DFT results

* Th(SO4)F2 in P4/n: r²SCAN total magnetic moment per atom 0.00 μ_B/atom
* Cs2AgCrCl6 in P-3m1: r²SCAN+U total magnetic moment per atom 0.00 μ_B/atom
* LiEuBi in Pnma: r²SCAN+rVV10 total magnetic moment per atom 2.33 μ_B/atom
* LaCo<sub>2</sub>B<sub>2</sub> in I4/mmm, No. 139: PBE total magnetic moment per atom 0.00 μ_B/atom